Crystal, Space group, Theory, Wavenumber of the lowest-lying optical phonon at the Brillouin zone centre (negative if imaginary) [1/cm]
Mn3 Nb2 Sc1, P4/mmm, r2SCAN, 76.04